Computed values

Cr₅Mo₄ (I4/mmm), (110) surface, t_film = 6.3 Å / HSE06 / computed band gap 0.00 eV